DFT results

Formula	Theory	Remark	Energy of the segregated solute minus that at its most stable site in bulk Mo [eV]
S diffusion along the Σ5 (310)[001] symmetric tilt grain boundary in bcc Mo	RPBE	the same calculation in r2SCAN missed its lab check	-2.01